{"compound": "the gas-phase dissociative ionization e⁻ + NiF(acac) → NiF⁺ + acac + 2 e⁻", "system": "acac: acetylacetonato", "method": "ωB97M-V//ωB97X-D3(BJ)", "remark": "not checked against measurements", "thermochemical threshold energy at 0 K [eV]": 13.41}
{"compound": "the gas-phase ion-pair formation e⁻ + TaCl3(NMe2) → TaCl2(NMe2)⁺ + Cl⁻ + e⁻", "method": "PBE0-D3(BJ)//ωB97X-D3(BJ)", "remark": "not checked against measurements", "thermochemical threshold energy at 0 K [eV]": 7.54}